First-principles data

Calculations on La2Cu9Zn8 in R-3m, no. 166 with DFT-r2SCAN yield a total magnetic moment per atom of 0.00 μB/atom.

With DFT-HSE06, we obtain for TlSrPbTaO6 in R3 a theoretical smallest direct gap of 3.49 eV.

Calculations on K4MgCr2F11 in P4/mmm, no. 123 with r2SCAN+U yield an enthalpy of formation of -3.17 eV/atom.

Calculations on CdAu2F8 in I4/m, no. 87 with DFT-r2SCAN yield a crystallographic density Dx of 6.66 g/cm^3, a decomposition energy (negative if stable) of 78 meV atom⁻¹ and a cohesive energy of 2.86 eV/atom.

With r2SCAN+D4, we obtain for kaolinite (Al2Si2O5(OH)4) a total magnetic moment per atom of 0.00 μB/atom.

With r2SCAN+rVV10, we obtain for CsGeF3 in R3m, no. 160 a total magnetic moment per atom of 0.00 μB/atom.

With DFT-HSE06, we obtain for MgTe2 in P21/c, no. 14 a theoretical band gap of 1.82 eV.

With DFT-PBE, we obtain for CsMnFeS3 in C2221 a theoretical smallest direct gap of 0.21 eV.

Calculations on ThPaSb in P4/nmm, no. 129 with DFT-PBE yield a crystallographic density Dx of 11.31 g/cm^3, a decomposition energy (negative if stable) of 119 meV atom⁻¹, a cohesive energy of 5.80 eV/atom and an electronic DOS g(EF) of 1.82 per eV per atom.

With DFT-HSE06, we obtain for Li2MnBr4 in Cmmm a band gap narrowing due to parallel spin alignment (HSE06) of 0.46 eV and a HSE06 band gap in the ferromagnetic state of 4.35 eV.

Calculations on CoMnFeTaO6 in R3, no. 146 with DFT-r2SCAN yield a theoretical smallest direct gap of 0.87 eV.

With DFT-r2SCAN, we obtain for NaCl-type PaC a bulk modulus K of 180 GPa.

With DFT-HSE06, we obtain for B-α CsSnI3 a theoretical smallest direct gap of 0.76 eV, a crystallographic density Dx of 4.28 g/cm^3 and a decomposition energy (negative if stable) of 8 meV atom⁻¹.

With PBE0, we obtain for LiAl(SO4)2 in P-4, no. 81 a volume per atom of 15.3 Å³ per atom.

Calculations on LaCu2Ga in Pmma, no. 51 (non-spin-polarized) with r2SCAN+rVV10 yield a shear modulus μ of 23 GPa and a Young modulus of 62 GPa.

Calculations on TlAu3Se2 in C2/m, no. 12 with a learned potential, on a structure that the potential relaxed and DFT didn't yield a volume after relaxation with a machine-learning interatomic potential instead of DFT of 25.57 Å³ per atom, a MLIP formation energy (MLIP-relaxed structure, no DFT relaxation) of -0.029 eV/atom and an energy relative to competing phases from a machine-learning potential, on a geometry optimized with the potential but not with DFT of 88 meV atom⁻¹.

With r2SCAN+rVV10, we obtain for BaAuTeF in P-6m2, no. 187 a volume per atom of 25.9 Å³ per atom.

Calculations on K2LaBiSe4 in P2/m, no. 10 with HSE06+D3 yield a volume per atom of 29.6 Å³ per atom.

With DFT-r2SCAN, we obtain for MnNiAl2 in I4/mmm, no. 139 a crystallographic density Dx of 5.46 g/cm^3, a decomposition energy (negative if stable) of 82 meV atom⁻¹, a cohesive energy of 4.18 eV/atom and an electronic DOS g(EF) of 0.56 per eV per atom.

With DFT-r2SCAN, we obtain for AlAsO4 in Cmmm, no. 65 a total magnetic moment per atom of 0.00 μB/atom.

With DFT-r2SCAN, we obtain for Li2CaGeO4 in I-42m, no. 121 a total magnetic moment per atom of 0.00 μB/atom.

With DFT-r2SCAN, we obtain for CaLaCo4Zn6 in Cmmm, no. 65 a volume per atom of 16.0 Å³ per atom.

Calculations on Ta13Re3PdSe2 in I4mm, no. 107 (non-spin-polarized) with r2SCAN+rVV10 yield a crystallographic density Dx of 15.95 g/cm^3, a cohesive energy of 7.83 eV/atom and an electronic DOS g(EF) of 0.556 per eV per atom.

Calculations on Fe2RhCl6 in Pnnm, no. 58 with r2SCAN+rVV10 yield an enthalpy of formation of -0.97 eV/atom.